Computed values

| Compound | Symmetry | Case | Theory | Remark | Isotropic hyperfine coupling constant of ⁶⁷Zn [MHz] | ⁶⁷Zn dipolar hyperfine coupling T (A∥ = a_iso + 2T) [MHz] |
|---|---|---|---|---|---|---|
| wurtzite OZn | P6_3mc, #186 | nitrogen at the oxygen position (N_O), charge +2, spin 1/2, about Cs symmetry, nucleus: Zn with 2 O at 1.91 Å, 1 N at 1.93 Å and 2 Zn at 2.75 Å, 1.93 Å from the atom with the most spin | r²SCAN on HSE06 geometries | this charge is never the stable one; the isotropic part lacks core polarization | -22.8 | -1.24 |
| GaInO4Zn | P2/m, #10 | fluorine-hydrogen pair (F_i–H_i), Ga and Zn ordered in rows, charge +1, spin 1/2, about C1 symmetry, nucleus: Zn with 4 O at 1.96 to 2.02 Å, 2.02 Å from the atom with the most spin | PBEsol on HSE06 geometries | a lower, rearranged state exists; the isotropic part lacks core polarization | -11.6 | -1.93 |